Calculated properties

DFT-r2SCAN run on Sb₂S₃, 2D sheet, ε_biax = +2.4% in plane finished: ionization energy = 5.89 eV
DFT-r2SCAN run on MoS3, sheet (remark: doubtful: the cells may differ in a second way, such as a distortion that only some of them made, so their differences needn't come from the stated change) finished: ionization energy = 6.82 eV
PBE+D4 run on GaSe, 2D sheet, ε_biax = +1.6% in plane finished: ionization energy = 5.77 eV
RPBE run on SnPtS₂Se₂, 2D sheet, ε_biax = +2.4% in plane (remark: doubtful) finished: ionization energy = 5.99 eV
DFT-r2SCAN run on Sn₂Ge₂P₂IBr, 2D sheet, ε_biax = +0.75% in plane (remark: doubtful) finished: ionization energy = 5.41 eV
PBE+SOC run on ZrSe₂, 2D sheet finished: ionization energy = 5.34 eV
SCAN run on ordered Sb₂S₁.₅Se₁.₅, 2D sheet finished: ionization energy = 5.77 eV
DFT-r2SCAN run on WMoSe4, sheet finished: ionization energy = 5.22 eV
DFT-r2SCAN run on GeTe, 2D sheet finished: ionization energy = 4.31 eV
TPSS run on ZrNBr, 2D sheet, ε_biax = +2% in plane finished: ionization energy = 6.39 eV
DFT-PBE run on InSe, sheet finished: ionization energy = 6.03 eV
DFT-PBEsol run on PbO, 2D sheet, ε_biax = +1% in plane finished: ionization energy = 4.85 eV
HSEsol run on GaCl₃, 2D sheet finished: ionization energy = 8.93 eV
HSEsol run on Bi₂Te₃, 2D sheet finished: ionization energy = 5.89 eV
DFT (LDA) run on GaP, 2D sheet finished: ionization energy = 5.54 eV
DFT-r2SCAN run on HfS2, sheet, on the lattice of TiS2 finished: ionization energy = 6.07 eV
DFT-HSE06 run on WS₂, 2D sheet, ε_biax = +4% in plane finished: ionization energy = 6.07 eV
DFT-PBEsol run on PbBr2, sheet finished: ionization energy = 6.90 eV
DFT-r2SCAN run on GeBiSbS4, sheet (remark: doubtful) finished: ionization energy = 6.22 eV
PBEsol+D3 run on CaMg₂I₆, 2D sheet finished: ionization energy = 6.49 eV
DFT-PBE run on ZrSSe, 2D sheet (remark: doubtful) finished: ionization energy = 5.83 eV
DFT (LDA) run on TlGaS₂, 2D sheet, ε_biax = +1% in plane (remark: doubtful) finished: ionization energy = 6.74 eV
DFT-PBE run on Ga₂NCl, 2D sheet finished: ionization energy = 5.72 eV
vdW-DF-cx run on ordered GaTe₀.₅Se₀.₅, 2D sheet (remark: doubtful) finished: ionization energy = 5.45 eV
DFT-PBEsol run on ScAsSe2Te, sheet, on the lattice of ScSbSe2Te (remark: doubtful) finished: ionization energy = 6.38 eV
DFT-PBE run on SnSb₂Se₂Te₂, 2D sheet, uniaxially strained by +0.8% along a shortest lattice vector (remark: doubtful) finished: ionization energy = 4.56 eV
DFT (LDA) run on WSe2, sheet, on the lattice of WS2 finished: ionization energy = 5.23 eV
PBE0@PBE run on SnSSe, 2D sheet (remark: doubtful) finished: ionization energy = 6.69 eV
DFT (LDA) run on SnGeSeTe, sheet, +1.6% uniaxial strain along a shortest lattice vector, other dimensions held (remark: doubtful) finished: ionization energy = 4.27 eV
HSE06@PBE run on YCl₃, 2D sheet, ε_biax = +1.5% in plane finished: ionization energy = 9.39 eV
DFT-PBE run on MnBi₂Te₄, 2D sheet finished: ionization energy = 4.81 eV
HSE06@PBE run on CaPb₃I₈, 2D sheet, ε_biax = +0.75% in plane finished: ionization energy = 6.99 eV